Compound & Symmetry & System & Theory & Remark & Result \\
\hline
alpha-quartz SiO2 & No. 154 & complex of interstitial H and C incorporated on the O sublattice (H_i–C_O), charge +1, C1 symmetry, local vibrational mode: the only one, mainly a stretch of C-H & HSE06 at r2SCAN's lattice & - & harmonic vibrational wavenumber 3137 cm-1 \\
β-Si3N4(0001) with surface densities of 6.0 nm⁻² for NH2 and 6.0 nm⁻² for NH & - & band of the rock of NH2 bonded to Si (the higher in wavenumber of 2 such; one mode per cell) at the reacting site after the step N-H* + HfCp(NMe2)3 → N-Hf(C5H5)(NMe2)2* + HNMe2, 1.5 nm² cell & PBEsol & such values missed their lab check in r2SCAN+rVV10; the product may have lower forms & ω_harm 927 cm-1 \\
clean Si(111)-2×2 with adatoms & - & band of the scissor of SiH2 bonded to two Si (one mode per cell) at the reacting site after the step Si2H6(g) → Si2H5* + H* (at an adatom and the nearest rest atom (bare Si and bare Si)), 1.5 nm² cell & r2SCAN+rVV10 & the product may have lower forms & ω_harm 909 cm-1; harmonic wavenumber ν̃ of the deuterated analogue (D instead of H) 659 cm-1 \\
monoclinic HfO2 & - & complex of Sn incorporated on the Hf sublattice and N incorporated on the O sublattice (Sn_Hf–N_O), charge +4, at a 3-fold site of O, C1 symmetry, local vibrational mode: the highest of 2 & r2SCAN & its lab check passed, but had no case like this & harmonic vibrational wavenumber 1086 cm-1; harmonic vibrational frequency with the defect's ¹⁴N replaced by ¹⁵N 1065 cm-1; harmonic LVM frequency with one ¹⁶O located 1.35 Å from the defect N replaced by ¹⁸O 1069 cm-1 \\
hydroxylated α-Al2O3(0001), with 15.3 bridging OH per nm² & - & band of the skeletal bend at C bonded to three C (2 modes per cell) at the reacting site after the step O-H* + Hf(MeCp)2Me(OMe) → O-Hf(MeCp)2(OMe)* + CH4, 1.4 nm² cell & r2SCAN+rVV10 & such values missed their lab check in r2SCAN+rVV10; the product may have lower forms & intensity-weighted mean harmonic frequency 656 cm-1 \\